First-principles data

r2SCAN+rVV10 run on Ba-doped polar orthorhombic ZrO2 (Pca2₁) with Ba on 3.12% of cation sites and charge-compensating vacancies on 1.56% of O sites, film orientation (111), biaxial strain 0%, one Zr31BaO63 SQS, switching path: uniform, polar ↔ spacer layer swap (remark: this method missed its lab check; real films switch at far lower fields) finished: E_c (intrinsic, max. path slope, forward) = 9.8 MV/cm, theoretical intrinsic coercivity from the steepest slope of the polarization-reversal path, backward = 7.4 MV/cm
r2SCAN+rVV10 run on wz-AlN with a cation-site Sc concentration of 33.3%, (0001) film with ε_xx = ε_yy = +3% in the film plane, one Al32Sc16N48 SQS supercell, all dipoles reversed together via the layered hexagonal structure (remark: this method missed its lab check; real films switch at far lower fields) finished: E_c (intrinsic, max. path slope, forward) = 9.2 MV/cm, theoretical intrinsic coercivity from the steepest slope of the polarization-reversal path, backward = 9.1 MV/cm
PBEsol run on Sc-doped polar orthorhombic Hf0.5Zr0.5O2 (Pca2₁) with Sc on 6.25% of cation sites and charge-compensating vacancies on 1.56% of O sites, (111) thin film, in-plane biaxial strain +3%, one Hf15Zr15Sc2O63 quasirandom supercell, homogeneous ferroelectric switching along the Pbcm path in which O²⁻ penetrates the cation planes (remark: the same calculation in r2SCAN+rVV10 missed its lab check; real films switch at far lower fields) finished: E_c (intrinsic, max. path slope, forward) = 17.4 MV/cm, theoretical intrinsic coercivity from the steepest slope of the polarization-reversal path, backward = 18.0 MV/cm
r2SCAN+rVV10 run on Pca2_1 ZrO2:(Y,Ti) with 6.25% Y and 3.12% Ti on the cation sublattice and 1.56% charge-compensating V_O on the O sublattice, zero stress, single Zr29Y2TiO63 SQS, homogeneous polarization switching via the tetragonal phase (remark: this method missed its lab check; real films switch at far lower fields) finished: E_c (intrinsic, max. path slope, forward) = 6.8 MV/cm, theoretical intrinsic coercivity from the steepest slope of the polarization-reversal path, backward = 6.6 MV/cm
r2SCAN run on wz-AlN with a cation-site Sc concentration of 50%, (0001) film with ε_xx = ε_yy = -1% in the film plane, one Al24Sc24N48 SQS supercell, all dipoles reversed together via the layered hexagonal structure (remark: the same calculation in r2SCAN+rVV10 missed its lab check; real films switch at far lower fields) finished: E_c (intrinsic, max. path slope, forward) = 16.0 MV/cm, theoretical intrinsic coercivity from the steepest slope of the polarization-reversal path, backward = 15.5 MV/cm
LDA run on polar orthorhombic (Pca21) ZrO2 with Y on 6.25% of the cation sites, compensating vacancies on 1.56% of the O sites and uncompensated vacancies on 3.12% of the O sites, stress-free, one quasi-random Zr30Y2O61 cell, uniform polarization reversal with oxygen crossing the cation planes, through Pbcm (remark: the same calculation in r2SCAN+rVV10 missed its lab check; real films switch at far lower fields) finished: E_c (intrinsic, max. path slope, forward) = 13.0 MV/cm, theoretical intrinsic coercivity from the steepest slope of the polarization-reversal path, backward = 11.6 MV/cm
r2SCAN run on wurtzite-type GaN substituted with magnesium on 12.5% of the cation sites and compensating nitrogen vacancies on 4.17% of the nitrogen sites, zero stress, single Ga42Mg6N46 SQS, homogeneous polarization switching via the nonpolar h-BN-like phase (remark: the same calculation in r2SCAN+rVV10 missed its lab check; real films switch at far lower fields) finished: E_c (intrinsic, max. path slope, forward) = 36.4 MV/cm, theoretical intrinsic coercivity from the steepest slope of the polarization-reversal path, backward = 37.1 MV/cm
r2SCAN+rVV10 run on polar orthorhombic ZrO2 with Ce substituting for 6.25% of the cations, (111) thin film, in-plane biaxial strain +3%, one Zr30Ce2O64 quasirandom supercell, homogeneous ferroelectric switching with the path passing through the tetragonal polymorph (remark: this method missed its lab check; probably an upper bound; the tetragonal structure is distorted; real films switch at far lower fields) finished: E_c (intrinsic, max. path slope, forward) = 9.7 MV/cm, theoretical intrinsic coercivity from the steepest slope of the polarization-reversal path, backward = 5.1 MV/cm